Si: silicon with 3 Si added, in charge state +2, structure eb6031; DFT-r2SCAN; energy from the start -0.37 eV